Simulation summary

DFT (PBEsol) gives ordered LiGaSTe0.5Se0.5 (P1) a mixing energy relative to LiGaSTe and LiGaSSe in the Cc structure of 4.098 meV/atom.